First-principles data

| Compound | Space group | Theory | Remark | Average electron effective mass [m0] |
|---|---|---|---|---|
| SnMgLi2Se4 | I-4 | DFT-PBEsol | - | 0.28 |
| barium molybdate(VI) | P21/m | DFT-PBEsol | doubtful | 3.41 |
| RbCsGeBr3Cl | I4mm | HISS | - | 0.23 |
| Al2Ca3S6 | R3 | DFT-PBEsol | - | 0.40 |
| ordered LiI0.5Br0.5 | I-42d | vdW-DF-cx | - | 0.37 |
| ZnMgCdS3 | Cc | DFT-r2SCAN | - | 0.22 |
| yttrium orthoniobate | Cmmm | DFT-PBEsol | - | 0.83 |
| Zn3BeSeTeS2 | Pmm2 | r2SCAN+D3(BJ) | - | 0.26 |
| Sr3Se2Te | P-3m1 | DFT (LDA) | - | 0.35 |
| ordered Cs1.5Na0.5AuAs0.5P0.5 | Pm | OFR2 | - | 0.44 |
| VSrP2O8 | C2/m | r2SCAN+D3(BJ)-ATM | doubtful | 3.28 |
| HfVSi2O7 | C2 | LDA+U | - | 0.79 |
| ordered Cs1.5Rb0.5S | P-4m2 | MS2 | - | 0.38 |
| ZrAg2K2S4 | C222 | SCAN+rVV10 | - | 0.42 |
| TlCdRhI6 | P312 | DFT-r2SCAN | - | 0.71 |
| ordered PbS0.2Se0.4Te0.4 | R3m | DFT-r2SCAN | doubtful | 0.18 |
| Zn2AlNO2 | Cmc21 | DFT-HSE06 | - | 0.29 |
| strontium zincate | R-3m | r2SCAN+D4 | - | 0.55 |
| HgNa2Cs2As2 | R-3m | PBEsol+SOC | - | 0.28 |
| LiNaS | F-43m | MGGAC | doubtful | 0.41 |
| LuSbO4 | I41/a | DFT-PBEsol | - | 0.33 |
| Pb2MgSSe2 | P3m1 | DFT-PBEsol | doubtful: the gap is so narrow that the bands may be inverted | 0.23 |
| Pb4SrS5 | Immm | DFT-HSE06 | doubtful | 0.41 |
| Al2InAsP2 | P3m1 | MS2 | - | 0.34 |